Within r2SCAN with HSE06 band edges, a C(As) center in CdGaAsS (space group R3m, #160) (in the growth that favours it most) is found to have a formation energy with Fermi level at valence band top (charge 0) of 2.95 eV and a formation energy with Fermi level at valence band top (charge -1) of 2.99 eV.